Crystal & System & Theory & Remark & Energy per metal atom referenced to the bulk phase of the metal [eV] & Energy released per atom on forming the adsorbed cluster from free gas-phase atoms (positive if exothermic) [eV] & Binding energy relative to separate adsorbed clusters of 4 and 2 atoms (positive if bound) [eV] & Binding energy relative to separate adsorbed clusters of 3 and 3 atoms (positive if bound) [eV] \\
\hline
Ir_6 on Si(111):CH3, one CH3 per outermost Si atom & lowest-lying isomer found, unreacted with the support & PBEsol & the same calculation in r2SCAN+rVV10 missed its lab check; may include a change of the surface itself; a larger cell may hold a lower, longer shape; rests on an intact structure that is metastable against reacting with the surface; a cluster changed between flat and heaped in this method; the flat form isn't level & 3.42 & 4.95 & 5.58 & 6.18 \\